Computed values

With rev-vdW-DF2, we obtain for the midpoint geometry between the AbA-BcB and AbA-CaC stacking orders of R-type bilayer MoS2 (under a vertical pressure of 4 GPa, sites lettered from the bottom, anions in capitals) (remark: not checked against measurements; sensitive to the choice of valence shells) an enthalpy relative to AbA BcB stacking of 39.53 meV per unit cell and a vertical distance between the nearest atomic planes of adjacent layers of 2.801 angstrom. Calculations on a parallel bilayer of WS2 with its upper layer shifted 1/6 of the cell's long diagonal from AbA AbA stacking (under a vertical pressure of 0.5 GPa, sites lettered from the bottom, anions in capitals, AbA BcB is at 1/3) with r²SCAN+rVV10 (remark: not checked against measurements) yield an enthalpy relative to AbA BcB stacking of 50.39 meV per unit cell, a vertical distance between the nearest atomic planes of adjacent layers of 3.402 angstrom and an electrostatic potential of the top vacuum region relative to the bottom one of -10.3 mV. Calculations on a parallel bilayer of H-MoTe2 in AbA AbA stacking (under a vertical pressure of 1 GPa, sites lettered from the bottom, anions in capitals) with rev-vdW-DF2 (remark: not checked against measurements; sensitive to the choice of valence shells) yield an enthalpy relative to AbA BcB stacking of 139.79 meV per unit cell and a vertical distance between the nearest atomic planes of adjacent layers of 3.997 angstrom. Calculations on a parallel bilayer of MoSe2 with its upper layer shifted 1/6 of the cell's long diagonal from AbA AbA stacking (under a vertical pressure of 4 GPa, sites lettered from the bottom, anions in capitals, AbA BcB is at 1/3) with r²SCAN+rVV10 (remark: not checked against measurements) yield an enthalpy relative to AbA BcB stacking of 123.34 meV per unit cell, a vertical distance between the nearest atomic planes of adjacent layers of 3.214 angstrom and an electrostatic potential of the top vacuum region relative to the bottom one of -18.7 mV. Calculations on AA-stacked bilayer WSe2 (parallel, AbA AbA) (under a vertical pressure of 8 GPa, sites lettered from the bottom, anions in capitals) with rev-vdW-DF2 (remark: not checked against measurements; sensitive to the choice of valence shells) yield an enthalpy relative to AbA BcB stacking of 345.92 meV per unit cell and a vertical distance between the nearest atomic planes of adjacent layers of 3.248 angstrom.